Computed values

LiCa2NSe (P4/mmm), oxygen-for-nitrogen substitution (O(N)), 1 in 8 by PBEsol+D3(BJ) (remark: doubtful: it includes the strain energy of another functional's geometry) -> substitution energy -2.91 eV
BaGaP2O8 (P-3), germanium-for-phosphorus substitution (Ge(P)), 1 in 6 by HSE06 -> substitution energy 6.72 eV
YPd4Al3 (R-3m), germanium-for-aluminum substitution (Ge(Al)) (7-fold site), 1 in 12 by PBEsol -> substitution energy 0.48 eV
BaPd5 (P6/mmm), zinc-for-palladium substitution (Zn(Pd)) (8-fold site), 1 in 30 by HSE06 (remark: doubtful: it includes the strain energy of another functional's geometry) -> substitution energy -1.32 eV
Ta2VO6 (P42/mnm), antimony-for-tantalum substitution (Sb(Ta)), 1 in 8 by HSE06 (remark: not the ground state; doubtful: the cell isn't fully relaxed) -> substitution energy 5.81 eV
In4P3As (I212121), Ge substituting for As, 1 in 4 by r2SCAN+D3(BJ) -> substitution energy 1.59 eV
double perovskite MgLa2GeO6, carbon-for-germanium substitution (C(Ge)), 1 in 4 by r2SCAN+rVV10 -> substitution energy 4.88 eV
cubic BaZrO3 (Pm-3m), Y substituting for Ba, 1 in 8 by MACE-MPA-0+D3(BJ) (machine-learned potential) (remark: doubtful) -> substitution energy 0.25 eV
Sc2Pd8Te (P4/mmm), yttrium-for-scandium substitution (Y(Sc)), 1 in 6 by PBEsol -> substitution energy 0.14 eV
ZrSiO4 (I41/amd), Cd substituting for Si, 1 in 6 by TM (remark: doubtful: it includes the strain energy of another functional's geometry) -> substitution energy 10.99 eV
MgCd2ZnO4 (Cm), aluminum-for-magnesium substitution (Al(Mg)) (site 1 of 2), 1 in 4 by PET-OMat-S (machine-learned potential) -> substitution energy -1.00 eV
barium ytterbium niobate (Ba2YbNbO6) (Fm-3m), sulfur-for-oxygen substitution (S(O)), 1 in 18 by SevenNet-l3i5 (machine-learned potential) -> substitution energy 2.15 eV
Ga8N5P3 (P3m1), carbon-for-nitrogen substitution (C(N)) (site 1 of 5), 1 in 15 by PBEsol -> substitution energy 1.68 eV
zinc blende gallium nitride (F-43m), antimony-for-gallium substitution (Sb(Ga)), 1 in 16 by HSE06 (remark: doubtful: it includes the strain energy of another functional's geometry) -> substitution energy 5.23 eV
Hf4AuZn3 (Pmm2), titanium-for-hafnium substitution (Ti(Hf)) (next to 2 Au, 6 Hf and 5 Zn), 1 in 16 by MACE-MPA-0 (machine-learned potential) -> substitution energy 0.17 eV
CaYS2 (R-3m), tantalum-for-calcium substitution (Ta(Ca)), 1 in 7 by r2SCAN+rVV10 (remark: doubtful: it includes the strain energy of another functional's geometry) -> substitution energy 4.64 eV